DFT results

When Ba2Bi2O5 in Pbam is calculated with r2SCAN, the V/N is 18.1 Å³ per atom.